[LAK on r2SCAN geometries] amorphous In-Ga-Zn oxide (In:Ga:Zn = 2:3:1), Ga atom (with a share of the trapped electrons; neighbours O at 1.85, 1.85 and 1.94 Å; nearest metal In at 2.70 Å; 1.68 Å from the defect) at an O vacancy with one H 2.5 Å away (charge -1; as H on metal; the missing O was bonded to 2 In, 1 Ga and 1 Zn; the metals nearest to the vacant site are In at 1.6 Å, Ga at 1.7 Å, Zn at 2.3 Å, In at 2.6 Å and In at 3.5 Å) (remark: such values missed their lab check; a learned potential made the glass; metals trap two of the electrons, and in HSE06 such forms are almost never as stable as charge +1): quadrupole interaction constant C_Q of the ⁷¹Ga nucleus = 14.0 MHz, ηQ = 0.29